Calculated properties

1. Si(100)-(2×1), with one H on each dimer atom, band of the antisymmetric C-H stretch of CH3 bonded to N (the lower in wavenumber of 2 such; 5 modes per cell) at the reacting site after the step Si-H* + Hf(NEtMe)4 → Si-Hf(NEtMe)3* + HNEtMe, 1.2 nm² cell: rev-vdW-DF2 (remark: the product may have lower forms) mean length of the stretching bonds 1.108 Å
2. amorphous SiO2 surface carrying 4.1 × 10¹⁴ OH/cm², band of the Mo-Cl stretch of Cl bonded to Mo (mixed with the skeletal bend at Mo bonded to three Cl and two O; one mode per cell) at the reacting site after the step O-H* + O-MoCl4* → (O)2MoCl3* + HCl (earlier: MoCl5 binds at O-H and loses Cl as HCl), lateral cell size 1.5 nm²: DFT-PBEsol (remark: one small patch, and a learned potential made the glass; the product may have lower forms) mean length of the stretching bonds 2.282 Å
3. α-Al2O3(0001) (hydroxylated, bridging OH: 15.3 nm⁻²), band of the Al-O stretch of OH bonded to two Al (2 modes per cell) at the reacting site before the step O-H* + O-MoF5* → (O)2MoF4* + HF (earlier: MoF6 binds at O-H and loses F as HF), lateral cell size 1.4 nm²: DFT-PBEsol mean length of the stretching bonds 1.811 Å
4. β-Si3N4(0001) with 6.0 NH2 and 6.0 NH per nm², band of the C-C stretch of CH bonded to two C and Hf (the higher in wavenumber of 2 such; 2 modes per cell) at the reacting site after the step N-H* + HfCp(NMe2)3 → N-Hf(C5H5)(NMe2)2* + HNMe2, 1.5 nm² cell: DFT-PBEsol (remark: the product may have lower forms) mean length of the stretching bonds 1.417 Å
5. hydroxylated m-HfO2(-111) with 2.3 terminal and 2.3 bridging OH groups per nm², band of the antisymmetric Hf-O stretch of O bonded to four Hf (mixed with the skeletal bend at Hf bonded to two Cl and three O; skeletal bend at Hf bonded to six O; one mode per cell) at the reacting site before the step (O)2HfCl2* + H2O → (O)2HfCl(OH)* + HCl (earlier: HfCl4 binds at O-H and loses Cl as HCl, then the grafted group loses Cl as HCl to another O-H), lateral cell size 1.3 nm²: DFT-PBEsol mean length of the stretching bonds 2.088 Å